Simulation summary

When the N_i–S_Cu defect pair in Cu (#225) (108-site supercell, 3.36 Å apart, sharing no host neighbours, N beside 6 Cu) is calculated with r2SCAN meta-GGA, the off-center displacement of S is 0.32 angstrom.